PrN [Fm-3m] (+1% biaxial strain in the (001) plane) was studied in HSE (remark: doubtful: the cells may be in different spin or electronic states, so their differences needn't come from the stated change), where its maximum atom-resolved spin moment equals 1.868 μB. Within PBE+U, trigonal LiPdCrF6 [P-31c] is found to have a maximum atom-resolved spin moment of 2.860 μB. monoclinic CaV2F10 [C2] was studied in PBE+U, where its maximum atom-resolved spin moment equals 0.980 μB. Within r²SCAN, monoclinic CuCrV3O10 [C2/m] is found to have a maximum atom-resolved spin moment of 2.310 μB.